DFT results

Crystal; Symmetry; Case; Functional; Remark; Result
hydroxylated α-cristobalite SiO2(101) (single silanols, 4.9 OH/nm²); -; "reaction Ge-O-H* + ZnEt2 → Ge-O-ZnEt* + C2H6 (next cycle's ligand exchange; following O-H* + GeCl4 → O-GeCl3* + HCl and then O-GeCl3* + H2O → O-GeCl2(OH)* + HCl and then O-GeCl2(OH)* + H2O → O-GeCl(OH)2* + HCl and then O-GeCl(OH)2* + H2O → O-Ge(OH)3* + HCl; the grafted Ge is bonded to one O of the surface), slab area 1.63 nm² per cell"; rev-vdW-DF2//r2SCAN+rVV10; not checked against measurements; "E(pre-reaction complex) − E(surface) − E(gas-phase reactant) -0.62 eV; energy of the separated products relative to the separated reactants for the best site identified -1.37 eV"
reaction Ni(CO)4* → Ni(CO)3* + CO* on Ni-terminated δ-Ni2Si(100) (axes b < a < c) precovered with 13.4 Si per nm²; -; cell cross-section 1.05 nm^2; harmonic transition-state theory on rev-vdW-DF2; "this method missed its lab check on clean surfaces' barriers; the surface itself rearranges; may be too fast, as any rise to the separated fragments isn't counted"; "log10 of the rate constant of the forward reaction in s⁻¹ at 200 °C 7.7; log10 of the rate constant of the forward reaction in s⁻¹ at 300 °C 8.6; log10 of the rate constant of the forward reaction in s⁻¹ at 400 °C 9.2"
wurtzite aluminum nitride; P6_3mc, no. 186; Li_Al-Y_Al, charge -1, spin 1/2, about Cs symmetry, nucleus: Li with 4 N at 1.95 to 2.18 Å, part of the defect, 2.18 Å from the atom with the most spin; DFT-HSE06; -; "⁷Li isotropic hyperfine coupling constant -6.77 MHz; lithium-7 axial hyperfine parameter (A∥ − a_iso)/2 2.55 MHz; ⁷Li quadrupolar coupling constant C_Q -0.33 MHz; η_Q 0.26; ∫(ρ↑ − ρ↓) dV over the atom's Voronoi cell 0.012 electrons; PAW-sphere s spin population of the atom -0.001 electrons"
CuAu-type InGaAs2; -; Sn_In-H_i, In and Ga in alternate (001) planes (the real alloy is mostly random), charge 0, Cs symmetry, atom: the defect's H, with 1 Sn as neighbours; DFT-r2SCAN; -; "largest principal self-force constant with all other atoms frozen 7.60 eV/Å²; on-site force constant along the intermediate principal axis (all other atoms fixed) 2.06 eV/Å²; on-site force constant along the softest direction (all other atoms fixed) 1.58 eV/Å²; harmonic zero-point energy difference (H minus D) 51 meV"
diamond-cubic Ge; Fd-3m; Mn on Ge's site, neutral, 3 unpaired electrons, 1e20 defects/cm³; r2SCAN + T-matrix and Boltzmann transport; "this method missed its lab check; leaves out scattering by the defect's spin or reorientation"; "average mass-only phonon-defect scattering rate at 0.5 THz 0.00064 ns⁻¹; average mass-only phonon-defect scattering rate at 1 THz 0.011 ns⁻¹; average mass-only phonon-defect scattering rate at 1.5 THz 0.075 ns⁻¹; average mass-only phonon-defect scattering rate at 2 THz 0.56 ns⁻¹; average mass-only phonon-defect scattering rate at 3 THz 2.3 ns⁻¹; average mass-only phonon-defect scattering rate at 4 THz 1.3 ns⁻¹"
melt-quenched amorphous InGaZnO4 (quench rate 3 K/ps); -; "O atom (bonded to 2 In and 2 Zn; 2.64 Å from the defect) at an O vacancy holding one H (charge +1; as H on metal; the missing O was bonded to 2 In and 2 Zn; nearest metals Zn at 1.9 Å, In at 2.0 Å, Zn at 2.3 Å, In at 2.4 Å and Ga at 3.4 Å)"; DFT-r2SCAN; "not checked against measurements; a learned potential made the glass; without the cell's charged background, about 0.2 eV higher per unit of positive charge; with the core hole its sign may differ"; "O 1s binding energy shift in the initial-state approximation, relative to the O mean in the pristine film 0.46 eV; initial-state ΔBE(O 1s) vs. the same atom without the defect 0.38 eV"
amorphous multicomponent oxide with In, Ga and Zn cations in a mole ratio of 1:1:2; -; Zn atom (bonded to 4 O at 1.90 to 2.03 Å) (the lower in coupling of 2 such), non-defective cell, melt-quench realization 8; LAK on r2SCAN geometries; "such values missed their lab check; a learned potential made the glass"; C_Q(⁶⁷Zn) -21.7 MHz
hexagonal molybdenum phosphide (MoP); P-6m2, no. 187; N_i diffusion, highest-D direction, (001) in-plane, exposed to NH3 and H2 each at 1 bar, Henrian behavior and no compound precipitation assumed; RPBE + harmonic transition-state theory on rescaled r2SCAN geometries and vibrations; not checked against measurements; "log₁₀ of the permeability Φ (atoms m⁻¹ s⁻¹) at 100 °C -49.4; log₁₀ of the permeability Φ (atoms m⁻¹ s⁻¹) at 400 °C -16.8; log₁₀ of the permeability Φ (atoms m⁻¹ s⁻¹) at 800 °C -1.5"
ferroelectric o-phase (Pca21) ZrO2 (001) layer between two grounded Ti-terminated TiN (111) contacts; -; 8 cation planes thick, rock-salt TiN strained to fit the film, abrupt single-domain model, polarization counted from cubic fluorite, with 1/2 N added for each outermost cation at its top interface, polarized away from the top interface; PBEsol on r2SCAN+rVV10 geometries; "the same calculation in HSE06 missed its lab check; a band edge is near the Fermi level in r2SCAN+rVV10, so carriers may spill into the film; electrons in the film probably pin an interface's barrier"; "n-type Schottky barrier with polarisation pointing away from the interface 0.80 eV; electron barrier height for polarization directed toward the interface 0.25 eV; Schottky barrier for holes Φ_Bp (P away from the contact) 3.06 eV; hole Schottky barrier height with polarization pointing toward the interface 3.61 eV"
reaction AlH3(N(CH3)3)* → AlH2(N(CH3)3)* + H* on Ir(111) precovered with 1.9 hfac per nm²; -; 1.61 nm² cell, hfac: hexafluoroacetylacetonate; r2SCAN+rVV10//rev-vdW-DF2; "the same calculation in rev-vdW-DF2 missed its lab check on clean surfaces' barriers; the clean surface's value is doubtful; the clean surface's cell may differ in width"; ΔE_TS relative to the clean surface (gas-phase reference for both) -0.40 eV
a-InGaZnO (In:Ga:Zn = 2:3:1) with one O atom replaced by N; -; charge +1, as N bonded to an O, with O bonded to Ga at 1.92 Å, Ga at 2.35 Å, and N bonded to Ga at 1.89 Å, Ga at 1.95 Å, In at 2.30 Å; DFT-r2SCAN; a learned potential made the glass; "r(O–N) 1.505 Å; maximum harmonic wavenumber ν̃_max of the defect atoms, host held fixed 829 cm⁻¹; Bader charge on that O atom -0.91 e; Bader charge on that N atom -0.93 e"
hydroxylated α-Al2O3(0001), with 15.3 bridging OH per nm²; -; band of the symmetric C-H stretch of CH2 bonded to C and Si (one mode per cell) at the reacting site after the step O-H* + Si(nPr)Cl3 → O-Si(nPr)Cl2* + HCl, 1.4 nm² cell; rev-vdW-DF2; the product may have lower forms; avg. bond length (stretching bonds) 1.106 Å
HZO (HfZrO4); Pc, no. 7; Mg_Hf-Si_Hf, orthorhombic (polar), alternately stacked (001) planes of Hf and Zr, defect charge -2, C1 point symmetry; RPBE at r2SCAN's lattice; -; average distance between the defect Si atom and 3 neighboring O atoms 1.642 Å
zinc-blende silicon carbide; -; point defect Ni_Si, 3C polytype, charge -1, spin 3/2, about Td symmetry, nucleus: Si with 4 C at 1.88 to 1.89 Å, 6.16 Å from the atom with the most spin, mean of 12 alike; DD-PBE0 on HSE06 geometries; -; ∫(ρ↑ − ρ↓) dV over the atom's Voronoi cell 0.002 electrons
NH2-, OH- and NH-terminated amorphous Si2N2O (1.7, 3.4 and 3.4 per nm², respectively); -; "surface N atom (bonded to 2 H and Si, and to C of the adsorbate; donating an H bond to N; 0.5 Å below the adsorbate-free surface's top heavy atom) beside intact adsorbed hexafluoroacetylacetone (enol), coverage = 0.85/nm2"; HSE06 ΔSCF on r2SCAN+rVV10 geometries; "its lab check passed, but had no case like this; one small patch, and a learned potential made the glass; the surface is metastable, as it has a lower form; at best metastable, as a reacted form is lower"; "E_B(N 1s) (adsorbate-free surface E_vac = 0, calibrated to one experimental line) 405.86 eV; ΔE_B(N 1s) relative to the substrate line 3.60 eV"
freestanding HfO2 membrane with (111) faces and 6 cation layers, derived from the polar oIII polymorph (Pca2_1); -; polar axis c, with 1 × (OH⁻ added on the positive face and H⁺ added on the negative face), doped with 1 Si for Hf per 45 Å² cell, dopants in the middle layers; PBEsol on r2SCAN+rVV10 geometries; "not checked against measurements; sensitive to the arrangement of H; its sign can depend on which middle layer the dopants took"; change in vacuum-level offset upon doping (positive-polarization face minus negative-polarization face) 0.32 eV